Computed values

In2Ga3AlNP5 [Cm]
functional: r2SCAN meta-GGA
remark: doubtful: the gap is so narrow that the bands may be crossed or inverted
computed E_gap: 0.1 eV